1. CsCl-type ThTe (100)/cubic Y₃Al₅O₁₂ (100) stack, fit 2: r²SCAN+rVV10 (remark: this method failed a lab check: work of separation) work of separation 2.19 J/m²
2. fcc Pt (100)/CrB-type NiB (110) stack, fit 3: r²SCAN+rVV10 work of separation 4.01 J/m², shortest distance across 2.18 Å, contact potential 0.983 eV